DFT results

r2SCAN run on cubic Al3Sc (space group Pm-3m, No. 221), Cu3Au-type structure, (100) biaxial tension, in-plane strains equal, out-of-plane direction relaxed (remark: past the first instability in r2SCAN) finished: distance between the Al-Sc neighbours that the load stretches most (at 10% biaxial strain) = 3.176 Å, distance between the Al-Sc neighbours that the load stretches most (at 10.5% biaxial strain) = 3.190 Å, distance between the Al-Sc neighbours that the load stretches most (at 11% biaxial strain) = 3.205 Å, distance between the Al-Sc neighbours that the load stretches most (at 12% biaxial strain) = 3.233 Å